Simulation summary

When tetragonal ordered MgSe₀.₅Te₀.₅ (I-42d) (-2.4% equibiaxial strain in (001)) is calculated with r2SCAN meta-GGA (remark: without LO-TO splitting), the highest Γ-point phonon frequency is 318 1/cm.
We ran r2SCAN meta-GGA on hexagonal WN (P-6m2) ([0001], [1-100] shear strain component = +0.75%) (remark: without LO-TO splitting) and found that its highest Γ-point phonon frequency is 484 1/cm.
When cubic CoAl₂ (Fm-3m) (at the lattice parameters of PtAl₂) is calculated with SevenNet-l3i5 (machine-learned potential) (remark: without LO-TO splitting), the highest Γ-point phonon frequency is 203 1/cm.
When rhombohedral Al₂Ni₃In (R-3m) is calculated with PET-OMat-S (machine-learned potential) (remark: without LO-TO splitting), the highest Γ-point phonon frequency is 376 1/cm.
We ran rev-vdW-DF2 on AlAsSiS (P3m1) (remark: without LO-TO splitting) and found that its highest Γ-point phonon frequency is 494 1/cm.
When tetragonal CuTlTe₂ (I-42d) (-1.5% equibiaxial strain in (001)) is calculated with DFT (PBEsol) (remark: without LO-TO splitting), the highest Γ-point phonon frequency is 190 1/cm.
When ScGe2NbO8 (I-4) is calculated with CAM-B3LYP (remark: without LO-TO splitting), the highest Γ-point phonon frequency is 839 1/cm.
We ran SevenNet-0+D3(BJ) (machine-learned potential) on HfSnGe2O8 (Cm) (remark: without LO-TO splitting) and found that its highest Γ-point phonon frequency is 779 1/cm.
When TiAuAl (P-6m2) is calculated with rev-vdW-DF2 (remark: without LO-TO splitting), the highest Γ-point phonon frequency is 340 1/cm.
We ran PET-OMat-S (machine-learned potential) on CsRbHCl (R3m) (+0.8% biaxial strain in the (0001) plane) (remark: without LO-TO splitting) and found that its highest Γ-point phonon frequency is 475 1/cm.
We ran r2SCAN meta-GGA on trigonal ordered Na₀.₅Li₀.₅VS₂ (P-3m1) (remark: without LO-TO splitting) and found that its highest Γ-point phonon frequency is 451 1/cm.
When TiSi3C4 (P-4m2) is calculated with PET-OMat-S (machine-learned potential) (remark: without LO-TO splitting), the highest Γ-point phonon frequency is 835 1/cm.
We ran DFT (PBEsol) on rhombohedral ordered Sc₀.₅In₀.₂₅Al₀.₂₅N (R3m) (remark: without LO-TO splitting) and found that its highest Γ-point phonon frequency is 674 1/cm.
When Cd2SnGeP4 (I-4) (+3.6% biaxial strain in the (100) plane) is calculated with r2SCAN meta-GGA (remark: without LO-TO splitting), the highest Γ-point phonon frequency is 346 1/cm.
We ran DFT (PBEsol) on Sr2GaNbO6 (I4/m) (remark: without LO-TO splitting) and found that its highest Γ-point phonon frequency is 817 1/cm.
When tetragonal SrMg₂Zn₂ (I4/mmm) is calculated with DFT (PBEsol) (remark: without LO-TO splitting), the highest Γ-point phonon frequency is 243 1/cm.